Computed values

Compound  Symmetry  Theory  Remark  Result
KFe2S6  Fd-3m, #227  MACE-MPA-0 (machine-learned potential)  not the ground state  shear modulus (Hill average) 8.32 GPa; Young's modulus (Hill average) 23.60 GPa; elastic constant C11 54.05 GPa; elastic constant C12 45.94 GPa; elastic constant C44 13.40 GPa; Poisson's ratio (Hill average) 0.419
ordered In0.5Sc0.5N  P3m1, #156  PBEsol  -  shear modulus (Hill average) 47.05 GPa; Young's modulus (Hill average) 126.9 GPa; elastic constant C11 224.9 GPa; elastic constant C12 124.2 GPa; elastic constant C13 106.6 GPa
InNa7O4  Cmmm, #65  SevenNet-l3i5 (machine-learned potential)  -  shear modulus (Hill average) 12.10 GPa; Young's modulus (Hill average) 31.63 GPa; Poisson's ratio (Hill average) 0.307; longitudinal speed of sound in a polycrystal 4.017 km/s; transverse speed of sound in a polycrystal 2.120 km/s; elastic Debye temperature 272.0 K
ordered CuS0.6Se0.4  R3m, #160  PET-OMat-S (machine-learned potential)  -  shear modulus (Hill average) 12.43 GPa; Young's modulus (Hill average) 35.43 GPa; elastic constant C11 92.37 GPa; elastic constant C12 73.02 GPa; elastic constant C13 65.79 GPa; elastic constant C33 118.4 GPa